DFT results

| formula | symmetry | functional | result |
|---|---|---|---|
| Ti3MoNi | Cmcm | DFT-r2SCAN | titanium 3d density of states at the Fermi energy per eV per titanium atom 0.83; molybdenum 4d density of states at the Fermi energy per eV per molybdenum atom 0.42; nickel 3d density of states at the Fermi energy per eV per nickel atom 0.44 |
| La6CoIr2Au | R3 | DFT-r2SCAN | lanthanum 5d density of states at the Fermi energy per eV per lanthanum atom 0.73; lanthanum 4f density of states at the Fermi energy per eV per lanthanum atom 0.073; cobalt 3d density of states at the Fermi energy per eV per cobalt atom 0.33; iridium 5d density of states at the Fermi energy per eV per iridium atom 0.15; gold 5d density of states at the Fermi energy per eV per gold atom 0.047 |
| SrRuCuGe2 | I-4m2 | DFT-r2SCAN | strontium 4d density of states at the Fermi energy per eV per strontium atom 0.38; ruthenium 4d density of states at the Fermi energy per eV per ruthenium atom 1.34; copper 3d density of states at the Fermi energy per eV per copper atom 0.24; germanium 4s density of states at the Fermi energy per eV per germanium atom 0.038; germanium 4p density of states at the Fermi energy per eV per germanium atom 0.42 |
| TiIrPtAl | I-4m2 | DFT-r2SCAN | titanium 3d density of states at the Fermi energy per eV per titanium atom 0.26; iridium 5d density of states at the Fermi energy per eV per iridium atom 0.058; platinum 5d density of states at the Fermi energy per eV per platinum atom 0.082; aluminum 3p density of states at the Fermi energy per eV per aluminum atom 0.069 |
| Sr3Zn3Ga8 | Immm | DFT-r2SCAN | strontium 4d density of states at the Fermi energy per eV per strontium atom 0.26; zinc 3d density of states at the Fermi energy per eV per zinc atom 0.008; gallium 4s density of states at the Fermi energy per eV per gallium atom 0.048; gallium 4p density of states at the Fermi energy per eV per gallium atom 0.20 |
| Au4GeBi5 | C2/m | r2SCAN+rVV10 | gold 5d density of states at the Fermi energy per eV per gold atom 0.093; germanium 4s density of states at the Fermi energy per eV per germanium atom 0.054; germanium 4p density of states at the Fermi energy per eV per germanium atom 0.47; bismuth 6s density of states at the Fermi energy per eV per bismuth atom 0.022; bismuth 6p density of states at the Fermi energy per eV per bismuth atom 0.58 |
| SrRh2Si2 | I4/mmm | DFT-r2SCAN | strontium 4d density of states at the Fermi energy per eV per strontium atom 0.24; rhodium 4d density of states at the Fermi energy per eV per rhodium atom 0.23; silicon 3p density of states at the Fermi energy per eV per silicon atom 0.21 |
| NdMn2Si2 | I4/mmm | DFT-r2SCAN | neodymium 5d density of states at the Fermi energy per eV per neodymium atom 0.52; manganese 3d density of states at the Fermi energy per eV per manganese atom 0.89; silicon 3p density of states at the Fermi energy per eV per silicon atom 0.24 |